Calculated properties

## a single Mo adatom on Cu(100) under 3% of biaxial compression
RPBE results
remark: not checked against measurements
hopping diffusion barrier in the easiest direction: 0.393 eV

## single Mo adatom on the Ru(0001) surface alloy with 25 at.% Pt in the outermost layer
PBEsol results
remark: not checked against measurements; the added element's arrangement is assumed
hopping diffusion barrier in the easiest direction: 1.147 eV